Computed values

When GaAl4As5 in I-4m2 is calculated with PET-OMAD-S (machine-learned potential), the compression modulus is 67 GPa.

When AlGaRhRuTa2 in Amm2 is calculated with GGA-PBEsol (remark: doubtful: it relaxed to a cell whose proportions differ from the given one's by over 8%), the compression modulus is 218 GPa.